Calculated properties

Calculations on orthorhombic FeSbO4 (ferric antimonate) (space group No. 22) (+2.4% biaxial (100) strain at constant perpendicular cell length) with GGA-PBE yield a strain energy of 14.48 meV/atom and an average in-plane normal stress (+ tensile, − compressive) of 7.117 GPa.
Calculations on trigonal C2MoSi (space group No. 156) (ε_biax = +0.75% in the (0001) plane) with r²SCAN yield an a of 3.140 Å, a c of 10.94 Å, a calculated density of 5.264 g/cc, an average distance from each atom to its closest neighbor of 1.938 Å, a shortest center-to-vertex distance in the Mo coordination polyhedron of 1.982 Å and a maximum first-shell bond length around molybdenum of 2.128 Å.